Computed values

1. wurtzite AlN doped with O (6.25% of anion sites), charge-compensated by cation vacancies (2.08% of cation sites), (0001) film at +1% biaxial strain, Al47N45O3 cell, uniform polarization reversal through the layered hexagonal structure: GGA-PBEsol P_s along c (ΔP/2) 124.6 μC cm⁻²